gas-phase dissociation SiMe(NMe2)3 → Si(NMe2)3 + CH3 | ωB97M-V//ωB97X-D3(BJ) (remark: not checked against measurements) | ΔE_diss(0 K): 4.04 eV